Simulation summary

HSE06 + one-dimensional multiphonon theory run on 4H-SiC, complex of Si-site vanadium and a H interstitial defect, on the quasi-cubic site of Si, net spin 1 μB at charge +1 and 2 μB at charge 0 (remark: such values missed their lab check badly, and real capture can be far faster) finished: direct multiphonon capture cross-section at 300 K (hole capture at charge 0) = 6.2e-20 cm², direct multiphonon capture cross-section at 150 K (hole capture at charge 0) = 4.5e-20 cm², direct multiphonon capture cross-section at 450 K (hole capture at charge 0) = 1e-19 cm², direct multiphonon capture coefficient at 300 K (hole capture at charge 0) = 5.7e-13 cm³/s, activation energy of the capture cross-section near 300 K (hole capture at charge 0) = 0.02 eV